DFT results

PBEsol run on Zr₄Al₂SbP (space group Pm), biaxial ε∥ = -1.5%, (001) plane finished: electronic density of states near the Fermi level (within about 0.2 eV) = 0.362 states/eV per atom, ΔE vs. the undeformed cell = 5.205 meV per atom, mean biaxial stress (tension positive) = -2.803 GPa
r²SCAN run on AlBAsSb (space group R3m), biaxial ε∥ = +0.75%, (0001) plane finished: electronic density of states near the Fermi level (within about 0.2 eV) = 0.118 states/eV per atom, ΔE vs. the undeformed cell = 0.758 meV per atom, mean biaxial stress (tension positive) = 0.851 GPa
PBEsol run on Fe₂PtNi₂ (space group R3̄m) finished: electronic density of states near the Fermi level (within about 0.2 eV) = 0.829 states/eV per atom, spin polarization ratio near the Fermi energy = -55.97 %, largest local magnetic moment (spin contribution) = 2.694 μB
LAK run on ZnSbAsO (space group P4/nmm) finished: electronic density of states near the Fermi level (within about 0.2 eV) = 0.084 states/eV per atom
r²SCAN run on ZrTiSi2 (space group Pmm2), at 15 GPa finished: electronic density of states near the Fermi level (within about 0.2 eV) = 0.449 states/eV per atom, avg. Fermi velocity vF = 5.463 10⁵ m/s
PBEsol run on PtPdSi2 (space group Pmn21), +2.25% shear strain between [001] and [100] finished: electronic density of states near the Fermi level (within about 0.2 eV) = 0.233 states/eV per atom, ΔE vs. the undeformed cell = 2.124 meV per atom, τ = 2.045 GPa
PBEsol run on MnRu₃ (space group P4/mmm) (remark: doubtful) finished: electronic density of states near the Fermi level (within about 0.2 eV) = 1.286 states/eV per atom, avg. Fermi velocity vF = 4.338 10⁵ m/s
optB88-vdW run on Ti₂NbTa₂C₅ (space group R3m), pressurized to 1.5 GPa finished: electronic density of states near the Fermi level (within about 0.2 eV) = 0.305 states/eV per atom